LAK on r2SCAN geometries gives a Ga atom (neighbours O at 1.81, 1.89, 1.95 and 2.17 Å; H at 1.58 Å; nearest metal Zn at 2.88 Å; 1.58 Å from the defect) at interstitial H (charge -1; as H on metal; nearest metals Ga at 1.6 Å, Ga at 2.2 Å, In at 2.2 Å, Ga at 2.8 Å and Zn at 3.0 Å) in amorphous InGaZnO<sub>4</sub> generated with a cooling rate of 270 K/ps (remark: such values missed their lab check; a learned potential made the glass; usually not the lowest form at this charge) a quadrupole coupling C_Q of ⁷¹Ga of 15.7 MHz and a field-gradient asymmetry η of 0.76.